Calculated properties

HSE run on Ag₃Zr₂ (space group P4/nmm, #129), -2% equibiaxial strain in (100) finished: calculated band gap = 0.00 eV
HISS run on AgInI4 (space group I-4), at 3 GPa finished: calculated band gap = 2.89 eV
HSE run on yttrium platinum borocarbide (space group I4/mmm, #139) finished: calculated band gap = 0.00 eV; vs measured: band gap = 0 eV (LuNi2B2C type, a metal, no gap)
PBEsol+D3 run on indium antimonate (space group Cmcm, #63) finished: calculated band gap = 0.90 eV
r²SCANh run on SnCdS₃ (space group R-3, #148) finished: calculated band gap = 1.57 eV
evGW@r²SCAN run on Cs4Cu4Te3Se (space group Cm), -3% uniaxial strain along [100] finished: calculated band gap = 2.41 eV
M06-SX run on α-quartz SiO2 (space group P3221) finished: calculated band gap = 8.26 eV; vs measured: band gap = 9.0 eV (quartz, approximate)
GW (G₀W₀@r²SCAN) run on Cd5S4Te (space group R3m) finished: calculated band gap = 0.70 eV; vs measured: CdS0.8Te0.2 (alloy, wurtzite, P63mc): optical gap = 2.0 eV (film, direct allowed transition, optical transmission)
AM05 run on NiRuW₂ (space group Pmm2, #25), +1% [001] uniaxial strain finished: calculated band gap = 0.00 eV
GGA-PBEsol run on VTi₃C₂ (space group R-3m, #166) finished: calculated band gap = 0.00 eV
HSE run on TaHfGe (space group I4/mmm, #139) finished: calculated band gap = 0.00 eV
r²SCAN run on Ca₆S₅ (space group C2/m, #12) finished: calculated band gap = 0.49 eV
GGA-PBEsol run on GeSi₃ (space group Pmma, #51), +2% [100] uniaxial strain finished: calculated band gap = 0.19 eV
vdW-DF-C09 run on Ag₄CaP₂ (space group Cmmm, #65) finished: calculated band gap = 0.00 eV
GGA-PBEsol run on GaInCuAuTe₄ (space group I-4, #82) finished: calculated band gap = 0.00 eV
HSE run on SnHf₃O₈ (space group I-42m, #121), (001)-plane biaxial strain: +3.6%, cell clamped out of plane finished: calculated band gap = 4.90 eV
r²SCAN+SOC run on Zr₂Hf₂S₃Se₅ (space group P3m1, #156), -1.5% equibiaxial strain in (0001) finished: calculated band gap = 0.23 eV
AM05 run on V3Cu2 (space group I4/mmm), at 6 GPa finished: calculated band gap = 0.00 eV
HSE run on In₃O₄I (space group P4/mmm, #123), same cell size and shape as Bi₃O₄I finished: calculated band gap = 0.00 eV
HSE12+SOC run on In₂Sr₂PAs (space group P-6m2, #187), same cell size and shape as Sr₂Au₂PAs finished: calculated band gap = 0.00 eV
TASK run on GaB₄As₃PSb (space group P1, #1), -0.8% [100] uniaxial strain finished: calculated band gap = 1.35 eV
HISS run on Al₄CuPtRh₂ (space group R-3m, #166) finished: calculated band gap = 0.00 eV
HSE06@PBE run on calcite-type gallium borate, +1.6% [0001] uniaxial strain finished: calculated band gap = 5.91 eV
HSE run on LuCsSTe (space group R3m, #160) finished: calculated band gap = 1.85 eV